Simulation summary

Mo4SSe7 [Cm], -1.6% uniaxial strain along [010] by PBE+D3(BJ) => hole effective mass m_h* harmonically averaged over directions 0.936 m_0, E_strained − E_unstrained 3.032 meV per atom, stress along the uniaxial loading direction (positive for tension) -3.073 GPa
YInAl2N4 [Pmmm] by DFT (PBEsol) => hole effective mass m_h* harmonically averaged over directions 0.566 m_0
orthorhombic KNaAgI3 [Pmm2] by SCAN (remark: doubtful) => hole effective mass m_h* harmonically averaged over directions 1.196 m_0
trigonal GaAl2PAs2 [P3m1] by DFT (PBE) => hole effective mass m_h* harmonically averaged over directions 0.182 m_0